Simulation summary

[VASP (PBEsol)] Be-doped diamond (C) grown at 1100 °C with a dopant concentration of 10^17.4 cm⁻³ (remark: an upper limit): log10 of the compensating charge density in cm⁻³ = 12